Calculated properties

We ran r2SCAN+rVV10 on rev-vdW-DF2 geometries on an ordered monolayer of C6H6O (R-OH → RO* + H*, R = phenyl, H* on a surface anion) on uncoated AlN(10-10) substrate (4.32 molecules/nm², 2 per cell) (remark: this kind of calculation missed its lab check; such changes were mostly too negative) and found that its change in work function on coating (the step in the vacuum level, with no band bending) is -0.37 eV.

When a missing oxygen atom near the interface of o-HfO2(100) on a-SiO2 (1.9 Å into the amorphous SiO2 from interface 1, total charge 0, reaction: Si-Si + H2 → Si-H + H-Si) is calculated with r2SCAN + harmonic transition-state theory (remark: one path at one site in one model; may include a change elsewhere in the stack; only H's modes are counted; no tunnelling; not checked against measurements), the kinetic isotope effect on the forward rate, hydrogen over deuterium (at 125 °C) is 1.8 and the kinetic isotope effect on the forward rate, hydrogen over deuterium (at 400 °C) is 1.9.

When a B atom (bonded to 4 H and B; 2.9 Å above the adsorbate-free surface's top heavy atom) of intact adsorbed B2H6 on bare β-Si3N4(0001) (coverage 0.67 per nm²) is calculated with HSE06 ΔSCF on r2SCAN+rVV10 geometries (remark: not checked against measurements; the surface is metastable, as it has a lower form; at best metastable, as a reacted form is lower), the core-level B 1s binding-energy shift (relative to B bonded to 4 H and B in gaseous B2H6) is -0.65 eV.

We ran HSE06 hybrid DFT on the N_O centre near the interface of Al2O3-capped Al0.25Ga0.75N(0001) (2.9 Å into amorphous Al2O3 from interface 2 (N face, (000-1), of Al0.25Ga0.75N), site bonded to 3 Al) (remark: one site in one model; a metastable level; not converged with the cell's size; its depth differs with its charge; this method missed its lab check) and found that its transition level above valence band of Al0.25Ga0.75N (+2/+1) is 1.77 eV, its transition level below conduction band of Al0.25Ga0.75N (+2/+1) is 1.94 eV, its transition level above valence band of amorphous Al2O3 (+2/+1) is 2.57 eV and its transition level below conduction band of amorphous Al2O3 (+2/+1) is 2.87 eV.